DFT results

When V$_{\mathrm{Al}}^{×}$ (site 1 of 2) in rhombohedral Al$_{2}$B$_{3}$N$_{5}$ (R3m) (40 atoms per supercell, pure elements as reference) is calculated with DFT (LDA) (remark: doubtful: it includes the strain energy of another functional's geometry), the formation energy is 7.64 eV. When the (100) facet of monoclinic TaAs$_{2}$ (tantalum arsenide) (C2/m) (thickness t = 16.2 Å) is calculated with DFT (r2SCAN), the surface energy is 1.62 J/m². When Sc substituting for Ta (site 3 of 3) in ZrTa5C6 (P-3m1) (20% Sc) is calculated with DFT (r2SCAN), the density of states within about 0.4 eV of the Fermi level is 0.246 states/eV per atom. We ran DFT (PBEsol) on V$_{\mathrm{N}}^{×}$ (next to 1 Ge and 2 Si) in monoclinic GeSiN$_{2}$O (Cm) (calculated in a cell of 30 atoms) and found that its net spin moment of the cell is 1 μB and its largest spin moment on one atom is 0.054 μB.